[optB86b-vdW] MgTaIr2 [P4/mmm], (110) surface, 8.5 Å film: theoretical band gap = 0.00 eV